tetragonal In₅LaRh [P4/mmm, tetragonal], (101) surface, terminated by a half layer of La, with In beneath by r2SCAN meta-GGA -> E_vac − EF 3.2 eV
cubic Co₇Ni [Fm3̄m, cubic], (111) surface, Co₃Ni-terminated, with 4 Co beneath by r2SCAN meta-GGA -> E_vac − EF 5.0 eV
trigonal Si₇Zr₁₀ [P3̄1m, trigonal], (101̄1) surface, Zr-terminated, with Si beneath by r2SCAN meta-GGA -> E_vac − EF 3.5 eV
orthorhombic Ag₂GaSbTe₄ [Fmm2, orthorhombic], (001) surface, terminated by a half layer of Ag, with 2 Te beneath by r²SCAN+rVV10 -> E_vac − EF 4.5 eV
orthorhombic La₄PSe₃ [Cmmm, orthorhombic], (201) surface, La-terminated, with La₂PSe₃ beneath by r²SCAN+rVV10 -> E_vac − EF 2.4 eV
hexagonal Al₃Pd₂RhZr₃ [P6̄2m, hexagonal], (112̄1) surface, terminated by 2 Pd, with 2 Zr beneath by r2SCAN meta-GGA -> E_vac − EF 4.1 eV
tetragonal CaGe₂PdPt [P4/nmm, tetragonal], (101) surface, terminated by 2 Ca, with PdGe beneath by r2SCAN meta-GGA -> E_vac − EF 2.5 eV
MnV3(PO4)4 [Pm], (001) surface, ending in O over P and O by r2SCAN meta-GGA -> E_vac − EF 7.9 eV